DFT results

4H-SiC (P63mc), substitutional Ca on the Si site, 4H, Si(k) site, charge state +1, 3 unpaired electrons by HSE06 (remark: its small supercell probably lowers the symmetry; from a small supercell, whose images affect the defect strongly) → distance between Ca and its 3 nearest C neighbours 2.23 Å, longitudinal force constant Φ_L(Ca–C) for the 3 C atoms nearest to Ca 7.9 eV/Å², distance between Ca and its 4th closest C neighbour 2.30 Å, k_stretch(Ca–C) for the 4th nearest C 6.1 eV/Å²